Simulation summary

Calculations on Si4CGe3 (space group Amm2, #38) with GFN1-xTB (tight binding) (remark: doubtful: the average over energy may be far from the value at the Fermi level itself, and can even change the other way) yield an electronic density of states near the Fermi level (within about 0.4 eV) of 0.160 states/eV per atom.